| Crystal | Space group | Case | Theory | Remark | Result |
|---|---|---|---|---|---|
| BaInAuGe2 | I4mm | Ga substituting for Ge, 1 in 10 | PBEsol | - | substitution energy -0.05 eV |
| Zr3TiSe8 | R-3m | sheet, 1 layer | HISS | doubtful: this k-mesh is coarse for a metal | ionization potential 6.32 eV |
| ordered InTe0.5Se0.5 | Cm, #8 | isolated sheet, 4 ML | r2SCAN+D3(BJ) | doubtful | ionization potential 5.35 eV |
| TaSb | P213, #198 | - | PBEsol | - | bulk modulus 160 GPa |
| ordered Zr0.5Ti0.5Se1.25Te0.75 | P1, #1 | - | rVV10 | - | lattice constant a 6.555 Å; lattice constant b 7.440 Å; lattice constant c 7.440 Å |
| Ta4ScV7 | P2/m, #10 | far configuration | TPSS | doubtful: it includes the strain energy of another functional's geometry | interaction energy of the pair (negative for attraction) -0.054 eV |
| La2Ru5Si4 | Fmmm, #69 | neutral interstitial hydrogen (H_i), supercell of 33 atoms | SG4 | doubtful: the average over energy may be far from the value at the Fermi level itself, and can even change the other way | density of states within about 0.4 eV of the Fermi level 0.332 states/eV per atom |
| Mg2Co2Ge | C2/m, #12 | zinc replacing germanium (ZnGe), on 1 of 6 sublattice sites | LDA | doubtful: it includes the strain energy of another functional's geometry | substitution energy 0.52 eV |
| Nb3Zn | Pm-3n, #223 | - | r2SCAN | - | lattice constant a 5.148 Å |
| Ca2PdAu | Fm-3m | (110) surface, 10.0 Å film | r2SCAN+SOC | - | work function 2.80 eV |
| SbVO4 | I41md, #109 | neutral vanadium monovacancy (v_V), supercell of 24 atoms | sX-LDA | - | calculated gap between filled and empty levels 2.257 eV; net spin moment of the cell 3 μB; largest spin moment on one atom 1.285 μB |
| ordered ZnSn0.5Si0.5P2 | I-4, #82 | arsenic replacing phosphorus (AsP), on 1 of 16 sublattice sites | SCAN+rVV10 | doubtful: it includes the strain energy of another functional's geometry | substitution energy 0.23 eV |